## Al2Pt5Y [I4/mmm], (001) surface
r²SCAN results
surface energy σ: 1.66 J m-2

## Sr2InGe [P21/m], (10-2) surface
r2SCAN+rVV10 results
surface energy σ: 0.70 J m-2